Simulation summary

r²SCAN+D3(BJ)-ATM gives CuAgIrBr6 (R3) (+2.4% (0001) biaxial strain) a N(E) within ~0.2 eV of EF of 0.714 states/eV per atom, an E_strain of 7.112 meV/atom and an average in-plane stress (tensile positive) of 1.820 GPa.